{"formula": "SrSiNb2O8", "sg": "C2/m", "xc": "SevenNet-0 (machine-learned potential)", "G_Hill [GPa]": 29.09, "polycrystalline Young's modulus (Hill) [GPa]": 74.84, "Poisson's ratio (Voigt–Reuss–Hill average)": 0.286, "longitudinal sound speed in the polycrystalline material [km s⁻¹]": 4.979, "shear sound speed (polycrystalline) [km s⁻¹]": 2.725, "Debye temperature (elastic) [K]": 365.4}